Calculations on peracetic acid oxidation of the Ge–Ge bond of the Ge model cluster Ge(GeH3)2F–GeH3 in water (concerted oxidation with 3 additional explicit waters, etchant concentration 1 mol L⁻¹) with ωB97M-V/SMD//B3LYP-D4 (remark: this method missed its lab check; probably too high, as this functional overestimates saddles with a long O-O bond) yield a Gibbs energy of the transition state relative to the separated reactants (3 Ge-O bonds form, Ge-Ge breaks, O-O breaks and H transfer, 25 °C) of 128.0 kJ/mol.

Calculations on the attack of OH⁻(aq) that breaks the Ti–O bond of Ti(OH)3-OSi(OH)3 (a cluster representing titanium silicate) (1 M etchant, +3 explicit H2O, hydrolytic cleavage) with PBE0-D3(BJ)/SMD//B3LYP-D4 (remark: this method missed its lab check; the vibrations don't confirm a saddle; includes the metal's uptake of water; the metal may hold too few waters; forms with a further bridge, which can be much lower, were left out) yield a Gibbs energy of activation Δ‡G from separated reactants (titanium–oxygen bond cleavage, T = 25 °C) of -10.9 kJ/mol.